Compound & Space group & System & Theory & Remark & Result \\
\hline
IrN$_{2}$ & P2$_{1}$/c, no. 14 & biaxially strained by -1.5% in the (100) plane & HSE06 & doubtful: two programs disagree under PBEsol & energy relative to the unstrained cell 13.67 meV/atom \\
Ni3HgAlGa & Pmmm & +1% biaxial strain in the (001) plane & r2SCAN & - & longest distance from Ga to its first shell of neighbours 2.519 Å; strain normal to the (001) plane -1.217 % \\
BiSnTe$_{3}$ & P-31m, no. 162 & - & mTASK & - & calculated band gap 0.67 eV \\
GaInMgO$_{4}$ & R3m, no. 160 & - & PBEsol & - & mean electron effective mass 0.24 m_e \\
Cu$_{2}$La$_{2}$O$_{5}$ & P4$_{2}$/m, no. 84 & - & BEEF-vdW & - & calculated band gap 0.00 eV \\
Ag$_{3}$Ni$_{12}$Pd & P4/mmm, no. 123 & - & EAM (force field) & - & volume 12.6 Å³/atom \\
MnPb$_{3}$Ru$_{4}$ & I4/mmm, no. 139 & biaxially strained by +0.8% in the (001) plane & r2SCAN & - & lattice constant a 4.624 Å; lattice constant c 12.81 Å; density 13.10 g/cm³; mean distance to the nearest neighbour 2.783 Å; shortest distance from Mn to its first shell of neighbours 2.795 Å; longest distance from Mn to its first shell of neighbours 2.795 Å \\
Al$_{3}$Ga$_{3}$S$_{6}$Se$_{2}$Te & Cm, no. 8 & biaxially strained by +1% in the (001) plane & BLYP+D3(BJ) & - & hole mass (harmonic mean over directions) 0.827 m_e \\
CaCoO$_{8}$S$_{2}$ & C2/m, no. 12 & ε_[100] = +0.5%, uniaxial & r2SCAN & - & net magnetic moment 0.25 μB/atom \\
BiCu$_{2}$F$_{4}$S$_{2}$Sb & Amm2, no. 38 & - & B3PW91 & - & calculated smallest direct gap 3.503 eV; median energy of the optical transitions 7.159 eV \\
Cd$_{7}$Ir$_{3}$ & Im-3m, no. 229 & biaxially strained by -1.5% in the (111) plane & LDA & - & density of states within about 0.4 eV of the Fermi level 0.493 states/eV per atom \\
Co$_{2}$IrSi$_{5}$Ti & P3m1, no. 156 & biaxially strained by -1% in the (0001) plane & PBEsol & - & volume 13.8 Å³/atom \\
AuGeSb & P2$_{1}$3, no. 198 & in the AuSnSb lattice & HSE06 & - & density of states within about 0.4 eV of the Fermi level 0.338 states/eV per atom \\
C$_{16}$H$_{16}$N$_{2}$S$_{4}$ & P-1, no. 2 & - & rVV10 & - & volume 10.6 Å³/atom \\
La$_{2}$N$_{2}$Ni$_{2}$SiSn & P4mm, no. 99 & - & PET-OMat-S (machine-learned potential) & - & bulk modulus 116 GPa \\
Au$_{6}$Ni & R-3m, no. 166 & - & PET-OMat-S (machine-learned potential) & - & lowest optical phonon at the zone centre (negative if imaginary) 40.79 cm⁻¹ \\
GaIn$_{6}$Sb$_{7}$ & R3, no. 146 & - & SevenNet-l3i5+D3(BJ) (machine-learned potential) & - & lowest optical phonon at the zone centre (negative if imaginary) 33.39 cm⁻¹ \\
Ni5PbAs & P4/mmm & - & PET-OMat-S (machine-learned potential) & - & volume 13.6 Å³/atom \\
B2 PdAl & Pm-3m & - & LDA & - & bulk modulus 182 GPa \\
LaFe4Al8 & I4/mmm & -2.25% biaxial strain in the (001) plane, other dimensions held & PBEsol & - & net magnetic moment 0.40 μB/atom \\
F$_{6}$Se & Im-3m, no. 229 & at 6 GPa & vdW-DF & - & volume 13.7 Å³/atom \\
CSc$_{2}$SnY & P4/mmm, no. 123 & - & MACE-MPA-0 (machine-learned potential) & - & bulk modulus 91 GPa \\
AlAsIn$_{3}$P$_{2}$Sb & Ima2, no. 46 & under biaxial strain of +2% in the (001) plane, other dimensions fixed & r2SCAN & - & energy relative to the unstrained cell 8.831 meV/atom; mean in-plane stress, positive in tension 2.519 GPa \\
TlUF6 & R-3 & - & HSE06 & doubtful; without LO-TO splitting & highest zone-center phonon frequency 613 cm-1 \\